| crystal | case | method | remark | result |
|---|---|---|---|---|
| the transition state of the gas-phase ligand exchange SnHCl3 + SiH4 → SnH2Cl2 + SiH3Cl | singlet path | ωB97X-D3(BJ) | - | magnitude of the imaginary frequency 328 cm-1; Sn-Si distance (additional bond between the two reactants) 3.11 Å; Sn-Si Mayer bond order (additional bond between the two reactants) 0.20; total Hirshfeld charge on the first reactant's atoms -0.07 e |
| the transition state of the gas-phase protolysis HfI4 + (CH3)3CNH2 → Hf((CH3)3CNH)I3 + HI | singlet path | ωB97X-D3(BJ) | - | magnitude of the imaginary frequency 82 cm-1; total Hirshfeld charge on the first reactant's atoms -0.03 e |
| first-order saddle point on the gas-phase protolysis pathway from VOCl3 + N2H4 to VO(NH2NH)Cl2 + HCl | on the singlet potential energy surface | ωB97X-D3(BJ) | - | magnitude of the imaginary frequency 32 cm-1; Cl-H distance (additional bond between the two reactants) 1.96 Å; Cl-H Mayer bond order (additional bond between the two reactants) 0.27; total Hirshfeld charge on the first reactant's atoms -0.48 e |
| abstraction saddle point of the gas-phase reaction MoOCl3 + SiCl3 → MoOCl2 + SiCl4 | reaction path with spin multiplicity 3 | ωB97X-D3(BJ) | - | magnitude of the imaginary frequency 50 cm-1; Mo-Si distance (additional bond between the two reactants) 2.74 Å; Mo-Si Mayer bond order (additional bond between the two reactants) 0.46; total Hirshfeld charge on the first reactant's atoms -0.10 e; net spin population on the first reactant's atoms 1.57 |
| transition state for the gas-phase silylation reaction In(CH3)3 + Si2Cl6 → In(SiCl3)(CH3)2 + SiCl3CH3 | spin multiplicity 1, reaction step 2/2 | ωB97X-D3(BJ) | - | magnitude of the imaginary frequency 63 cm-1; In-Cl distance (additional bond between the two reactants) 2.56 Å; In-Cl Mayer bond order (additional bond between the two reactants) 0.45; total Hirshfeld charge on the first reactant's atoms 0.34 e |
| the transition state of the gas-phase oxidative addition Ir(hfac)(CO)2 + CH3OH → IrH(CH3O)(hfac)(CO)2 | singlet path; hfac: hexafluoroacetylacetonate | ωB97X-D3(BJ) | - | magnitude of the imaginary frequency 1388 cm-1; total Hirshfeld charge on the first reactant's atoms 0.03 e |
| transition state of the gas-phase reaction Si(CH3)3(NHSi(CH3)3) + Si(NH2)(OSiH3)3 → Si(CH3)3(NH2) + Si(CH3)3(NHSi(OSiH3)3) | singlet path; second reactant: a molecular model of an amino group on oxide; surface modeled: silicon oxynitride | ωB97X-D3(BJ) | - | magnitude of the imaginary frequency 61 cm-1; total Hirshfeld charge on the first reactant's atoms 0.13 e |
| the transition state of the gas-phase reaction Hf(MeCp)2(CH3)2 + HOSiH2OSiH2OH → Hf(OSiH2OSiH2OH)(MeCp)2(CH3) + CH4 | singlet path, step 2 of 2; path: direct proton transfer from the second OH; second reactant: a molecular model of a pair of neighbouring silanols; surface modeled: silica | ωB97X-D3(BJ) | - | magnitude of the imaginary frequency 711 cm-1; Hf-O distance (additional bond between the two reactants) 2.28 Å; Hf-O Mayer bond order (additional bond between the two reactants) 0.43; total Hirshfeld charge on the first reactant's atoms 0.27 e |
| the transition state of the gas-phase protolysis SiH2IOH + H2O → SiH2(OH)2 + HI | singlet path | ωB97X-D3(BJ) | - | magnitude of the imaginary frequency 87 cm-1; total Hirshfeld charge on the first reactant's atoms -0.27 e |
| transition structure for RuH(CH3)Cl2(CO)2 formation from RuCl2(CO)2 and CH4 by gas-phase oxidative addition | spin multiplicity 1, reaction step 2/2 | ωB97X-D3(BJ) | - | magnitude of the imaginary frequency 295 cm-1; total Hirshfeld charge on the first reactant's atoms 0.01 e |
| the transition state of the gas-phase reaction Mo(MeCp)(CO)(NO) + Si(OH)(CH3)(OSiH3)2 → MoH(OSi(CH3)(OSiH3)2)(MeCp)(CO)(NO) | singlet path; second reactant: a molecular model of a silanol beside a methyl; surface modeled: a low-k organosilicate | ωB97X-D3(BJ) | - | magnitude of the imaginary frequency 1347 cm-1; C-H distance (additional bond between the two reactants) 1.72 Å; C-H Mayer bond order (additional bond between the two reactants) 0.21; total Hirshfeld charge on the first reactant's atoms 0.21 e |
| the transition state of the gas-phase oxidative addition RhCl(CO) + HF → RhHClF(CO) | triplet path | ωB97X-D3(BJ) | - | magnitude of the imaginary frequency 977 cm-1; total Hirshfeld charge on the first reactant's atoms 0.22 e; net spin population on the first reactant's atoms 1.88 |
| transition state of the gas-phase ligand exchange Ti(CH3)2Cp2 + AlH3 → TiH(CH3)2Cp + AlH2Cp | spin multiplicity 1, reaction step 1/2 | ωB97X-D3(BJ) | - | magnitude of the imaginary frequency 201 cm-1; Ti-Al distance (additional bond between the two reactants) 3.23 Å; Ti-Al Mayer bond order (additional bond between the two reactants) 0.15; H-Al distance (additional bond between the two reactants) 2.11 Å; H-Al Mayer bond order (additional bond between the two reactants) 0.12; total Hirshfeld charge on the first reactant's atoms 0.14 e |
| first-order saddle point on the gas-phase protolysis pathway from RuCl2(CO)3 + HCOOH to Ru(HCOO)Cl(CO)3 + HCl | on the singlet potential energy surface | ωB97X-D3(BJ) | - | magnitude of the imaginary frequency 333 cm-1; total Hirshfeld charge on the first reactant's atoms 0.16 e |
| transition state of the gas-phase abstraction Nb((CH3)3CN)(N(CH3)2)3 + OH → Nb(CH3C(CH2)(CH3)N)(N(CH3)2)3 + H2O | doublet reaction channel | ωB97X-D3(BJ) | - | magnitude of the imaginary frequency 1111 cm-1; total Hirshfeld charge on the first reactant's atoms 0.13 e; net spin population on the first reactant's atoms 0.40 |
| transition state of the gas-phase reaction HfCp2Cl2 + cyclo[CH2SiH2CH2SiH2] → Hf(CH2SiH2CH2SiH2(cyclo[CHCHCHCHCH]))CpCl2 | singlet path; second reactant: a molecular model of a carbosilane ring of two Si; surface modeled: a low-k organosilicate | ωB97X-D3(BJ) | another of the model's groups binds in the highest saddle, which may lie too low | magnitude of the imaginary frequency 162 cm-1; Hf-H distance (shorter additional bond between the two reactants) 2.11 Å; Hf-H Mayer bond order (shorter additional bond between the two reactants) 0.23; Hf-H distance (longer additional bond between the two reactants) 2.37 Å; Hf-H Mayer bond order (longer additional bond between the two reactants) 0.13; Hf-Si distance (additional bond between the two reactants) 2.91 Å |
| transition state for gas-phase ligand exchange between RhCl3 and SiH2I2 to give RhCl2I and SiH2ClI | reaction path with spin multiplicity 3 | ωB97X-D3(BJ) | - | magnitude of the imaginary frequency 90 cm-1; total Hirshfeld charge on the first reactant's atoms -0.09 e; net spin population on the first reactant's atoms 1.88 |
| transition state of the gas-phase ligand exchange MoCp(CO)2(NO) + Al(CH3)3 → Mo(CH3)(CO)2(NO) + Al(CH3)2Cp | on the singlet potential energy surface | ωB97X-V | - | magnitude of the imaginary frequency 104 cm-1; total Hirshfeld charge on the first reactant's atoms 0.04 e |
| the transition state of the gas-phase ligand exchange PtH(CH3)2Cp + BH3 → PtH2(CH3)Cp + BH2CH3 | singlet path | ωB97X-D3(BJ) | - | magnitude of the imaginary frequency 213 cm-1; H-B distance (additional bond between the two reactants) 1.64 Å; H-B Mayer bond order (additional bond between the two reactants) 0.18; total Hirshfeld charge on the first reactant's atoms 0.17 e |
| saddle point for gas-phase formation of Hf(SiF3)F3 from HfF4 and SiF2 by insertion | spin multiplicity 1, reaction step 2/2 | ωB97X-D3(BJ) | - | magnitude of the imaginary frequency 49 cm-1; total Hirshfeld charge on the first reactant's atoms 0.05 e |
| transition state of the gas-phase ligand exchange Ti(N(CH3)2)2Cl2 + SiH3N(CH3)2 → Ti(N(CH3)2)3Cl + SiH3Cl | on the singlet potential energy surface | ωB97X-D3(BJ) | - | magnitude of the imaginary frequency 151 cm-1; total Hirshfeld charge on the first reactant's atoms 0.02 e |
| transition state of the gas-phase protolysis RuCp2 + CH3C(O)OH → Ru(CH3C(O)O)Cp + CpH | on the singlet potential energy surface | ωB97X-D3(BJ) | - | magnitude of the imaginary frequency 361 cm-1; total Hirshfeld charge on the first reactant's atoms 0.54 e |
| gas-phase transition state en route from OsO4 and N2H4 to the addition product OsO3(NH2NH)(OH) | on the singlet potential energy surface | ωB97X-D3(BJ) | - | magnitude of the imaginary frequency 1215 cm-1; total Hirshfeld charge on the first reactant's atoms -0.13 e |
| transition state for gas-phase ligand exchange between Rh(CH2CHCH2)3 and TiCl4 to give Rh(CH2CHCH2)2Cl and Ti(CH2CHCH2)Cl3 | spin multiplicity 1, reaction step 2/2 | ωB97X-D3(BJ) | - | magnitude of the imaginary frequency 65 cm-1; total Hirshfeld charge on the first reactant's atoms 0.36 e |